When phosphorus at an interstitial site (P(i)) in TiSi2 (titanium silicide) [Fddd, No. 70] (another low site, P takes a site of Si and pushes that atom out, P next to 3 Si and 4 Ti, host Si displaced off the lattice sites, 0.44 Å from the nearest ideal Si site) is calculated with r²SCAN+rVV10 on rescaled r²SCAN geometries (remark: not checked against measurements; a lower, broken-up form of the interstitial isn't counted), the relative energy (above r2SCAN's most stable site, which has P next to 4 Si and 4 Ti, host Si displaced off the lattice sites; without zero-point energy) is 0.03 eV.
When hydrogen at an interstitial site (H(i)) in V2AlC (vanadium aluminum carbide) [P6_3/mmc, No. 194] (other low-energy H position, 1 Al + 3 V coordination, distance to nearest ideal Al site 1.53 Å) is calculated with r²SCAN+rVV10 on rescaled r²SCAN geometries (remark: not checked against measurements), the relative energy (above r2SCAN's most stable site, which has H next to 3 V and 3 Al and 1 C; without zero-point energy) is 0.08 eV.
We ran r²SCAN+rVV10 on rescaled r²SCAN geometries on interstitial N in AuAl2 [Fm-3m] (another low site, N next to 3 Al and 1 Au, 1.51 Å from the nearest ideal Al site) (remark: not checked against measurements) and found that its ΔE without ZPE vs. the lowest-energy r2SCAN site (N next to 4 Al and 1 Au) is 0.09 eV.
We ran PBEsol on rescaled r²SCAN geometries on chlorine at an interstitial site (Cl(i)) in Ta2N (tantalum nitride) [P-31m, No. 162] (other low-energy Cl position, 6 Ta + 8 N coordination, distance to nearest ideal Ta site 2.16 Å) (remark: not checked against measurements; the lowest interstitial has a host atom off its site, which may take a high barrier to reach) and found that its ZPE-uncorrected site energy measured from the r2SCAN-preferred chlorine site (coordination of 6 Ta and 1 N, host nitrogen displaced off the lattice sites) is 0.44 eV.
When interstitial H in NiSi [Pnma] (another low site, H next to 2 Ni and 2 Si, 1.58 Å from the nearest ideal Ni site) is calculated with RPBE on rescaled r²SCAN geometries (remark: not checked against measurements), the ΔE without ZPE vs. the lowest-energy r2SCAN site (H next to 3 Ni and 2 Si) is 0.22 eV.
We ran DFT-r2SCAN on interstitial C in Ti2N [P42/mnm] (another low site, C next to 6 Ti, 1.78 Å from the nearest ideal Ti site) (remark: not checked against measurements; the lowest interstitial has a host atom off its site, which may take a high barrier to reach) and found that its relative energy (above r2SCAN's most stable site, which has C next to 6 Ti, host N displaced off the lattice sites; without zero-point energy) is 0.09 eV.